DFT results

* Ru5Cu2Ag in Cm, No. 8: r²SCAN mass density 11.35 g/cm^3, average nearest-neighbor distance ⟨d_NN⟩ 2.552 Å, length of lattice vector a 9.050 Å, b 2.697 Å, c 9.134 Å, β (conventional cell) 103.6 deg
* SrMg2Au2Pb2 in R-3m: r²SCAN mass density 9.041 g/cm^3, average nearest-neighbor distance ⟨d_NN⟩ 2.922 Å, length of lattice vector a 4.712 Å, c 27.07 Å, mean distance between the lead site and the 10 closest atoms 3.174 Å
* CoW4Nb5 in P4/mmm, No. 123: HSE (remark: not the ground state; doubtful) electronic density of states near the Fermi level (within about 0.2 eV) 0.508 states/eV per atom
* Nb2FeS6 in Cm, No. 8, ε_[010] = +0.8%, uniaxial: rVV10 ΔE vs. the undeformed cell 0.488 meV atom⁻¹, uniaxial tensile stress (negative in compression) 1.037 GPa
* NbSc2KO6 in C2/m, No. 12: GGA-PBEsol conduction-band effective mass 1.37 m0
* NaLiWO4 in I-4: GGA-PBEsol (remark: doubtful) hole effective mass (harmonic mean over directions) 6.509 m0
* Al2In2Cu4S6TeSe in P1, No. 1, under 0.5 GPa pressure: r²SCAN0 calculated band gap 2.8 eV
* Ba2Cu2BiSb in P-4m2: BEEF-vdW V/N 32 Å^3/atom
* HfSc5N6 in C2/m, No. 12, -1.5% strain along the [100] axis, no transverse cell relaxation: r²SCAN electronic density of states near the Fermi level (within about 0.4 eV) 0.120 states/eV per atom, ΔE vs. the undeformed cell 4.013 meV atom⁻¹, uniaxial tensile stress (negative in compression) -7.167 GPa
* In3Sc4Te in Cmmm, No. 65: HSE calculated band gap 0.0 eV
* C5N4 in R3c, at 3 GPa: rev-vdW-DF2 conduction-band effective mass 1.66 m0
* Pb4HgS3Se2 in I4/mmm, No. 139: AM05 conduction-band effective mass 0.28 m0
* Cu3Nb4 in P6/mmm, No. 191: HISS calculated band gap 0.0 eV
* PdGeS3 in C2/m, No. 12: MVS median photon energy hν for optical transitions 4.892 eV
* Y2C3N6 in R-3c: r²SCAN calculated band gap 4.4 eV
* InCu2Gd2 in P4/mbm, No. 127: GGA-PBEsol elastic-constant Debye temperature T_D 232.5 K